First-principles data

## orthorhombic NbV2MoB4 (space group Amm2, orthorhombic)
DFT-PBEsol results
incompressibility: 294 GPa

## Rh4Sn3Pb5 (space group P-43m)
DFT-r2SCAN results
remark: doubtful
excess enthalpy over a mechanical mixture of Fm-3m RhSn2 and Fm-3m RhPb2: 24.72 meV per atom

## rhombohedral Zr3N4 (space group R-3m, rhombohedral), -0.8% biaxial strain parallel to (0001)
DD-RSH-CAM results
calculated VBM–CBM gap: 1.86 eV
expt.: unstrained Zr3N4 (phase not stated): band gap = 2.2 eV (approximate value)

## tetragonal ordered AuCd0.5Zn0.5 (space group P4/mmm, tetragonal)
MACE-MPA-0 (machine-learned potential) results
heat of formation: -0.20 eV per atom